Fe2TiO4 [P21] was studied in r2SCAN+U, where its mean net atomic charge of Fe from Bader analysis equals 1.45 e, its mean net atomic charge of Ti from Bader analysis equals 2.37 e and its mean net atomic charge of O from Bader analysis equals -1.31 e.

Within r2SCAN+rVV10 shifted to the HSE06 gap, RbCeAgSe₃ [Cmcm, #63] is found to have a calculated offset of the absorption onset above the band gap of 0.30 eV, a threshold energy for direct absorption of 10 per micrometer of 2.09 eV, a direct optical absorption coefficient α at λ = 589 nm of 12 per μm and an ideal solar cell efficiency η (thickness L = 0.5 μm, direct absorption) of 20.7 %.